Computed values

When N on O's site in amorphous InGaZnO4 (cooled at 3 K/ps) (at an O site originally bonded to Zn at 1.98 Å, In at 2.15 Å, In at 2.17 Å, In at 2.19 Å, Fermi level at the conduction band minimum, against ½N2 and ½O2) is calculated with DD-PBE0 (remark: a learned potential made the glass; not checked against measurements, and a related check on crystals missed; one site in one model), the ΔEf (charge +1) is 6.62 eV and the ΔEf (charge -1) is 3.84 eV.

We ran optB88-vdW//rev-vdW-DF2 on CHC(O)O(ads) on Ru(10-15) (remark: the same calculation in rev-vdW-DF2 missed its lab check) and found that its formation energy (gas-phase references: CH4, H2O, H2) is 1.73 eV.

We ran RPBE//rev-vdW-DF2 on SiH2I(ads) on Mo(110) (remark: the same calculation in rev-vdW-DF2 missed its lab check; some starts fell apart, so it may be short-lived) and found that its formation energy (gas-phase references: SiH4, HI, H2) is -2.31 eV.

We ran r2SCAN+rVV10//rev-vdW-DF2 on Si2 adsorbed on Rh(211) (remark: the same calculation in rev-vdW-DF2 missed its lab check; an adsorbate's atoms are at most weakly bonded to each other; the slab's lower magnetic state isn't used) and found that its ΔE_form (ref. SiH4(g) and H2(g)) is -4.93 eV.